First-principles data

[GGA-PBEsol] ordered Ga0.125Al0.875Sb0.875As0.125 (Pmm2): m_h* (harmonic average over directions) = 0.141 mₑ, GaAl7As8–GaAl7Sb8 mixing energy (Pmm2 endmembers as reference) = 19.36 meV atom⁻¹
[TM] Ca6RhPt (Amm2), neutral Ca interstitial, 24-atom cell, from the pure elements (remark: doubtful: it includes the strain energy of another functional's geometry): formation energy = 2.1 eV
[vdW-DF3-opt1] scandium sulfide (Sc2S3) (Fddd), (010)-oriented surface, slab thickness = 10.3 Å (remark: doubtful: it includes the strain energy of another functional's geometry): surface formation energy = 0.7 J/m²
[r²SCAN] B20 NiSi (P213): electronic DOS in a window of about ±0.4 eV centered on the Fermi energy = 0.321 states/eV per atom